First-principles data

BaSrGe (space group Pnma)
functional: HSE06
calculated electronic band gap: 0.33 eV